Calculated properties

[PET-OMAD-S (machine-learned potential)] Mg3La (Fm-3m), (110) surface, 10.5 Å film: surface energy per unit area = 0.68 J m-2